Formula & Space group & Method & B$_0$ [GPa] & measured \\
\hline
α-GeTe & R3m & AM05 & 39 & bulk modulus 49.9 GPa \\
LaAuSb2 & P4/nmm & vdW-DF-cx & 74 & - \\
TiCo$_2$Al$_5$ & I4/mmm & r2SCAN & 141 & - \\
cubic Laves phase MgCu$_2$ & - & vdW-DF3-opt2 & 95 & bulk modulus 88 GPa (single crystal, 300 K, adiabatic, from single-crystal elastic constants) \\
rock-salt LiH & - & LAK & 35 & bulk modulus 32.35 GPa (298 K, adiabatic) \\
YCo$_3$GeB & P6/mmm & r2SCAN & 183 & - \\
NiPd7 & Fm-3m & r2SCAN & 181 & - \\